First-principles data

1. tetragonal Na<sub>2</sub>H<sub>4</sub>InO<sub>4</sub>Cl (space group P4/nmm, #129): PBEsol formation energy -1.39 eV per atom